YPtIn2 in Cmcm | r2SCAN meta-GGA (remark: metallic, and in good metals electrons carry most of the heat) | Pugh's ratio B/G 2.32 | longitudinal elastic wave velocity (vl) 4.04 km/s | transverse sound velocity 2.12 km/s | Debye sound velocity vD 2.37 km/s | Debye temperature (ΘD) 252 K | minimum lattice thermal conductivity κ_min 0.59 W m-1 K-1
C20H13Cl2N3 in P-1 | r2SCAN+rVV10 | number of 3p electrons per chlorine atom in filled states 5.1 | occupied Cl 3p band center relative to the valence band maximum -3.39 eV